Simulation summary

Within DFT-PBEsol, a (10-10) slab of Sn3Cu2AuNi6 [P-3m1] (slab thickness = 7.3 Å) is found to have an average nearest-neighbor distance of 2.480 Å, a vertical distance between the film's topmost and bottommost nuclei of 5.799 Å and a shortest interatomic distance d_min of 2.390 Å.

The (110) surface of ScVAl2 [Pmmm] (4.6 Å film) was studied in DFT-PBEsol, where its average nearest-neighbor distance equals 2.566 Å, its vertical distance between the film's topmost and bottommost nuclei equals 2.774 Å and its shortest interatomic distance d_min equals 2.090 Å.

Within DFT-PBEsol, the (10-10) surface of silver subfluoride (Ag2F) [P-3m1] (7.6 Å film) is found to have an average nearest-neighbor distance of 2.349 Å, a vertical distance between the film's topmost and bottommost nuclei of 6.311 Å and a shortest interatomic distance d_min of 2.333 Å.

Within DFT-PBEsol, the (110) surface of NaBi [P4/mmm] (12.0 Å film) is found to have an average nearest-neighbor distance of 3.329 Å, a vertical distance between the film's topmost and bottommost nuclei of 10.24 Å and a shortest interatomic distance d_min of 3.246 Å.

Within rev-vdW-DF2, a 2D sheet of orthorhombic germanium(II) sulfide [Pnma] (2L) is found to have an average nearest-neighbor distance of 2.436 Å, a vertical distance between the top and bottom atoms of 7.880 Å and a mean interlayer spacing ⟨d⟩ of 5.253 Å.

Within DFT-PBEsol, a (101) slab of dizirconium silicide [I4/mcm] (slab thickness = 6.2 Å) is found to have an average nearest-neighbor distance of 2.702 Å, a vertical distance between the film's topmost and bottommost nuclei of 4.586 Å and a shortest interatomic distance d_min of 2.633 Å.

Within DFT-PBEsol, the (001) surface of InSe [Pnnm] (10.3 Å film) is found to have an average nearest-neighbor distance of 2.596 Å, a vertical distance between the film's topmost and bottommost nuclei of 8.486 Å and a shortest interatomic distance d_min of 2.520 Å.

A 2D sheet of Bi2Sb2S3Te3 [C2/m] (2L) was studied in PBE+D3(BJ), where its average nearest-neighbor distance equals 2.827 Å, its vertical distance between the top and bottom atoms equals 17.14 Å and its mean interlayer spacing ⟨d⟩ equals 9.802 Å.

A (010) slab of orthorhombic nickel monogermanide [Pnma] (slab thickness = 6.9 Å) was studied in DFT-PBEsol, where its average nearest-neighbor distance equals 2.322 Å, its vertical distance between the film's topmost and bottommost nuclei equals 5.218 Å and its shortest interatomic distance d_min equals 2.310 Å.

Within DFT-PBE, a (11-20) slab of magnesium silicon nitride [P3m1] (slab thickness = 9.3 Å) is found to have an average nearest-neighbor distance of 1.775 Å, a vertical distance between the film's topmost and bottommost nuclei of 8.416 Å and a shortest interatomic distance d_min of 1.636 Å.

Within DFT-PBE, the (010) surface of PtPdSi2 [Pmc21] (18.2 Å film) is found to have an average nearest-neighbor distance of 2.425 Å, a vertical distance between the film's topmost and bottommost nuclei of 17.00 Å and a shortest interatomic distance d_min of 2.382 Å.

Within DFT-PBEsol, the (11-20) surface of ZrNbCN [R3m] (4.8 Å film) is found to have an average nearest-neighbor distance of 2.151 Å, a vertical distance between the film's topmost and bottommost nuclei of 3.243 Å and a shortest interatomic distance d_min of 2.088 Å.